Task: estimate the r2SCAN result for the (110) surface plane of FeTa (#221) (10.7 Å thin film).
Answer: net magnetic moment μ 0.39 μB per atom

Q: What does BEEF-vdW give for the (001) surface of MnP-type FeAs (Pnma) (5.9 Å film) (remark: not the ground state)?
A: The net magnetic moment μ is 0.81 μB per atom.

Q: What does optB88-vdW give for Fe3Co2Pd (P4/mmm)?
A: The net magnetic moment μ is 2.04 μB per atom.

Q: What does PBEsol give for the (10-11) surface plane of Fe2Sb3 (#167) (7.8 Å thin film)?
A: The net magnetic moment μ is 0.63 μB per atom.

Task: estimate the r2SCAN result for the (10-10) surface plane of Fe3RuY2 (#194) (4.4 Å thin film).
Answer: net magnetic moment μ 1.36 μB per atom

Q: What does HSE06 give for the (110) surface plane of ZnCoRhTa (#216) (8.5 Å thin film)?
A: The net magnetic moment μ is 0.23 μB per atom.

Task: estimate the r2SCAN result for the (010) surface of GdSi (Pnma) (7.7 Å film).
Answer: net magnetic moment μ 3.77 μB per atom

Q: What does r2SCAN+rVV10 give for the (11-20) surface plane of AlFeCu2O4 (#164) (7.0 Å thin film)?
A: The net magnetic moment μ is 0.62 μB per atom.